Computed values

compound, system, functional, remark, result
amorphous In-Ga-Zn-O (In:Ga:Zn = 2:1:3), "Ga atom (bonded to 5 O at 1.87 to 1.98 Å), quenched structure 3, no defects", r²SCAN with semicore states, such values missed their lab check; a learned potential made the glass, nuclear quadrupole coupling constant C_Q of ⁷¹Ga 12.0 MHz
amorphous In-Ga-Zn-O (In:Ga:Zn = 1:4:1), "Ga atom (bonded to 4 O; 3.74 Å from the defect) at interstitial H (charge +1; as a hydroxyl; nearest metals Zn at 2.4 Å, Ga at 2.5 Å, Ga at 2.5 Å, In at 2.7 Å and In at 2.8 Å)", r2SCAN meta-GGA, such values missed their lab check; a learned potential made the glass, nuclear quadrupole coupling constant C_Q of ⁷¹Ga 16.5 MHz; EFG asymmetry parameter η 0.62
amorphous Ga2O3, "Ga atom (bonded to 5 O; 3.98 Å from the defect) at interstitial H (charge -1; as H on metal; nearest metals Ga at 1.5 Å, Ga at 2.6 Å, Ga at 2.6 Å, Ga at 2.7 Å and Ga at 3.4 Å)", LAK on r²SCAN geometries, such values missed their lab check; a learned potential made the glass; usually not the lowest form at this charge, nuclear quadrupole coupling constant C_Q of ⁷¹Ga -19.3 MHz
amorphous Ga-Zn oxide (Ga:Zn = 2:1), "Ga atom (bonded to 4 O; 3.62 Å from the defect) at an O vacancy holding one H (charge +1; as H on metal; the missing O was bonded to 3 Ga; nearest metals Ga at 1.7 Å, Ga at 2.1 Å, Ga at 3.0 Å, Ga at 3.0 Å and Zn at 3.1 Å)", LAK on r²SCAN geometries, such values missed their lab check; a learned potential made the glass, nuclear quadrupole coupling constant C_Q of ⁷¹Ga -10.1 MHz
amorphous In-Ga oxide (In:Ga = 1:5), "Ga atom (neighbours O at 1.80, 1.84, 1.90 and 2.11 Å; nearest metal Ga at 2.96 Å; 1.79 Å from the defect) at an O vacancy (charge +2; the missing O was bonded to 3 Ga; nearest metals Ga at 1.8 Å, Ga at 1.9 Å, Ga at 3.3 Å, Ga at 3.5 Å and Ga at 3.6 Å)", HSE06 on r²SCAN geometries, such values missed their lab check; a learned potential made the glass; includes a lasting rearrangement of the glass, nuclear quadrupole coupling constant C_Q of ⁷¹Ga 49.0 MHz; EFG asymmetry parameter η 0.71
a-Ga-Zn-O (cation ratio Ga:Zn = 5:1), "Ga atom (neighbours O at 1.89, 1.90, 1.97 and 1.99 Å; H at 1.70 Å; nearest metal Zn at 2.76 Å; 1.7 Å from the defect) at an O vacancy with one H 2.4 Å away (charge -1; as H on metal; the missing O was bonded to 3 Ga; the metals nearest to the vacant site are Ga at 1.5 Å, Ga at 1.7 Å, Ga at 2.1 Å, Ga at 3.1 Å and Zn at 3.4 Å)", LAK on r²SCAN geometries, such values missed their lab check; a learned potential made the glass; metals trap two of the electrons, nuclear quadrupole coupling constant C_Q of ⁷¹Ga 17.1 MHz; EFG asymmetry parameter η 0.58
amorphous phase of InGaZnO4 (3 K/ps quench), "Ga atom (bonded to 4 O; 2.74 Å from the defect) at an O vacancy (charge +2; the missing O was bonded to 3 Ga; nearest metals Ga at 1.6 Å, Ga at 2.1 Å, Ga at 2.7 Å, Ga at 2.7 Å and In at 3.2 Å)", HSE06 on r²SCAN geometries, such values missed their lab check; a learned potential made the glass; includes a lasting rearrangement of the glass, nuclear quadrupole coupling constant C_Q of ⁷¹Ga 21.8 MHz
amorphous In-Ga oxide (In:Ga = 2:1), "Ga atom (bonded to 5 O at 1.85 to 2.00 Å), defect-free, quenched sample 3", r²SCAN with semicore states, such values missed their lab check; a learned potential made the glass, nuclear quadrupole coupling constant C_Q of ⁷¹Ga -18.5 MHz
a-In-Ga-O (cation ratio In:Ga = 1:2), "Ga atom (bonded to 4 O; 3.30 Å from the defect) at interstitial H (charge -1; as H on metal; nearest metals Ga at 1.6 Å, In at 1.9 Å, Ga at 2.9 Å, Ga at 3.3 Å and In at 3.6 Å)", LAK on r²SCAN geometries, such values missed their lab check; a learned potential made the glass; usually not the lowest form at this charge, nuclear quadrupole coupling constant C_Q of ⁷¹Ga -21.9 MHz
amorphous In-Ga-Zn-O (In:Ga:Zn = 1:3:6), "Ga atom (bonded to 4 O at 1.83 to 1.87 Å) (the lower in coupling of 2 such), quenched structure 7, no defects", LAK on r²SCAN geometries, such values missed their lab check; a learned potential made the glass, nuclear quadrupole coupling constant C_Q of ⁷¹Ga -7.2 MHz
a-Ga-Zn-O (cation ratio Ga:Zn = 1:2), "Ga atom (bonded to 4 O; 3.11 Å from the defect) at an O vacancy holding one H (charge -1; as H on metal; the missing O was bonded to 4 Zn; nearest metals Zn at 1.8 Å, Zn at 1.8 Å, Zn at 2.0 Å, Zn at 2.2 Å and Ga at 3.1 Å)", HSE06 on r²SCAN geometries, "such values missed their lab check; a learned potential made the glass; it may ionize in a larger cell; metals trap two of the electrons, and in HSE06 such forms are almost never as stable as charge +1", nuclear quadrupole coupling constant C_Q of ⁷¹Ga 11.4 MHz
amorphous In-Ga-Zn-O (In:Ga:Zn = 2:3:1), "Ga atom (bonded to 4 O; 3.29 Å from the defect) at interstitial H (charge -1; as H on metal; nearest metals In at 1.7 Å, Zn at 2.7 Å, Zn at 2.9 Å, Ga at 3.3 Å and Ga at 3.8 Å)", HSE06 on r²SCAN geometries, such values missed their lab check; a learned potential made the glass; usually not the lowest form at this charge; includes a lasting rearrangement of the glass, nuclear quadrupole coupling constant C_Q of ⁷¹Ga 8.8 MHz
amorphous In-Ga-Zn-O (In:Ga:Zn = 1:2:1), "Ga atom (neighbours O at 1.84, 1.85 and 1.91 Å; H at 1.64 Å; nearest metal Zn at 2.71 Å; 1.64 Å from the defect) at an O vacancy holding one H (charge +1; as H on metal; the missing O was bonded to 2 In and 1 Ga; nearest metals Ga at 1.9 Å, In at 2.3 Å, In at 2.3 Å, Zn at 3.0 Å and In at 3.7 Å)", HSE06 on r²SCAN geometries, such values missed their lab check; a learned potential made the glass, nuclear quadrupole coupling constant C_Q of ⁷¹Ga 16.1 MHz; EFG asymmetry parameter η 0.56
amorphous In-Ga-Zn oxide (In:Ga:Zn = 1:1:4), "Ga atom (bonded to 4 O; 3.76 Å from the defect) at an O vacancy holding one H (charge -1; as H on metal; the missing O was bonded to 1 Ga and 2 Zn; nearest metals Zn at 1.4 Å, Ga at 1.8 Å, Zn at 2.0 Å, Zn at 3.4 Å and In at 3.6 Å)", HSE06 on r²SCAN geometries, "such values missed their lab check; a learned potential made the glass; it may ionize in a larger cell; metals trap two of the electrons, and in HSE06 such forms are almost never as stable as charge +1", nuclear quadrupole coupling constant C_Q of ⁷¹Ga 13.3 MHz
a-Ga-Zn-O (cation ratio Ga:Zn = 1:1), "Ga atom (bonded to 4 O; 3.81 Å from the defect) at an O vacancy holding one H (charge -1; as H on metal; the missing O was bonded to 1 Ga and 3 Zn; nearest metals Zn at 1.7 Å, Ga at 1.7 Å, Zn at 1.8 Å, Zn at 2.1 Å and Zn at 3.7 Å)", r2SCAN meta-GGA, such values missed their lab check; a learned potential made the glass; it may ionize in a larger cell; metals trap two of the electrons, nuclear quadrupole coupling constant C_Q of ⁷¹Ga -11.3 MHz; EFG asymmetry parameter η 0.51
amorphous In-Ga-Zn-O (In:Ga:Zn = 5:1:6), "Ga atom (bonded to 5 O; to 4 O without the defect; 2.53 Å from the defect) at interstitial H (charge -1; as a hydroxyl; nearest metals Ga at 2.4 Å, In at 2.5 Å, Ga at 2.5 Å, Zn at 2.6 Å and Zn at 2.6 Å)", HSE06 on r²SCAN geometries, "such values missed their lab check; a learned potential made the glass; it may ionize in a larger cell; metals trap two of the electrons, and in HSE06 such forms are almost never as stable as charge +1; includes a lasting rearrangement of the glass", nuclear quadrupole coupling constant C_Q of ⁷¹Ga -19.0 MHz
amorphous In-Ga-Zn-O (In:Ga:Zn = 1:3:2), "Ga atom (bonded to 4 O; 3.35 Å from the defect) at interstitial H (charge -1; as H on metal; nearest metals Ga at 1.6 Å, Zn at 2.3 Å, Zn at 2.4 Å, Ga at 2.7 Å and Zn at 3.1 Å)", LAK on r²SCAN geometries, such values missed their lab check; a learned potential made the glass; usually not the lowest form at this charge, nuclear quadrupole coupling constant C_Q of ⁷¹Ga -8.5 MHz
amorphous In-Ga-Zn oxide (In:Ga:Zn = 2:1:2), "Ga atom (bonded to 4 O; 3.36 Å from the defect) at an O vacancy with one H 2.2 Å away (charge -1; as H on metal; the missing O was bonded to 3 In and 1 Ga; the metals nearest to the vacant site are Ga at 1.6 Å, In at 2.2 Å, In at 2.5 Å, In at 2.5 Å and Ga at 3.4 Å)", LAK on r²SCAN geometries, "such values missed their lab check; a learned potential made the glass; it may ionize in a larger cell; metals trap two of the electrons, and in HSE06 such forms are almost never as stable as charge +1", nuclear quadrupole coupling constant C_Q of ⁷¹Ga 15.6 MHz